Computed values

When α-magnesium pyrovanadate (uniaxial strain ε = -3% along [010]) is calculated with r2SCAN, the lowest optical phonon at the zone centre (negative if imaginary) is 113.7 cm⁻¹.

When the strontium magnesium rhodium oxide Sr2MgRhO6 in R-3 is calculated with SevenNet-l3i5 (machine-learned potential), the lowest optical phonon at the zone centre (negative if imaginary) is 27.92 cm⁻¹.

When Na3Ag3Zn2NiO6 in P31m is calculated with PET-OMat-S (machine-learned potential), the lowest optical phonon at the zone centre (negative if imaginary) is 31.91 cm⁻¹.

We ran LDA on a 2D sheet of InTe (indium monotelluride) and found that its lowest optical phonon at the zone centre (negative if imaginary) is 32.21 cm⁻¹.

We ran PET-OMat-S (machine-learned potential) on the cesium lithium molybdenum oxide Cs2Li4MoO6 in P-3m1 and found that its lowest optical phonon at the zone centre (negative if imaginary) is -134.0 cm⁻¹.

We ran PET-OMAD-S (machine-learned potential) on intermetallic Au2CuSn4 in R-3m and found that its lowest optical phonon at the zone centre (negative if imaginary) is 35.56 cm⁻¹.

We ran HSE06 on intermetallic Cu2NiSn in P4/mmm (-4.5% [110] uniaxial strain, lateral dimensions fixed) and found that its lowest optical phonon at the zone centre (negative if imaginary) is 123.5 cm⁻¹.

We ran PBEsol on the lutetium titanium tin nitride Lu3TiSn2N2 in P3m1 and found that its lowest optical phonon at the zone centre (negative if imaginary) is 50.25 cm⁻¹.